First-principles data

| Formula | Symmetry | Theory | Width of the photon-energy range with hyperbolic dispersion [eV] | Average interband contribution to Im(ε) in the 800–2500 nm range |
|---|---|---|---|---|
| Y5Rh4Au | P4/mmm | r2SCAN | 0.00 | 33 |
| Zn₂AuAgSr | #44 | r2SCAN | 0.00 | 42 |
| Zn₄NiSc | #51 | r2SCAN | 0.00 | 42 |
| Zn₁₁PdSr | #12 | r2SCAN | 0.00 | 55 |
| Ca5In4Ga | P4/mmm | r2SCAN | 0.00 | 13 |
| Ga₈CoMg₂ | #123 | r2SCAN | 0.00 | 80 |
| Sr2Pd4AuAs3 | P-4m2 | r2SCAN | 0.00 | 25 |
| Sc2AgZn3 | Pmm2 | r2SCAN | 0.00 | 35 |
| La₆As₂PS₃ | #12 | r2SCAN+rVV10 | 0.00 | 0.95 |
| Mg4GaAl | Amm2 | r2SCAN | 0.00 | 61 |
| ThMgSi2 | I41/amd | r2SCAN | 0.00 | 47 |
| SrAg2InGa | Imm2 | r2SCAN | 0.00 | 25 |
| GaRhMg₂ | #194 | r2SCAN | 0.09 | 20 |
| Pd₂Mg₃Y₂ | #12 | r2SCAN | 0.00 | 45 |
| CoYP | #194 | r2SCAN | 0.00 | 31 |
| Bi₆AuPd₃Sb₂ | #148 | r2SCAN+rVV10 | 0.00 | 56 |
| Cu₄La₃Ge₂ | #12 | r2SCAN | 0.00 | 32 |
| In₄Pt₄La | #194 | r2SCAN | 0.00 | 36 |
| In₆ZrMg | #123 | r2SCAN | 0.00 | 76 |
| La4PNS2 | P2/m | r2SCAN | 0.00 | 9.0 |
| CuPd₃Hf₈ | #123 | r2SCAN | 0.00 | 32 |
| Ca2Pt4Ga3Ge | P-4m2 | r2SCAN | 0.00 | 50 |
| InCo | #191 | r2SCAN | 0.00 | 28 |
| AlGa₄Ag₃Ca₂ | #115 | r2SCAN | 0.00 | 33 |
| Ca2Pd4AgGa3 | P-4m2 | r2SCAN | 0.00 | 44 |
| AlCu₄Ca₂Si₃ | #115 | r2SCAN | 0.00 | 22 |
| Ga₄Cu₅Sr₂ | #69 | r2SCAN | 0.00 | 34 |
| Cu₂TlTe₂ | #139 | r2SCAN | 0.19 | 11 |
| GaPt₂ScLa | #119 | r2SCAN | 0.00 | 38 |
| Ag₂RhMg₃ | #164 | r2SCAN | 0.00 | 42 |
| GaPdDy | #62 | r2SCAN | 0.00 | 43 |
| Cu₄Mg₅ | #12 | r2SCAN | 0.00 | 23 |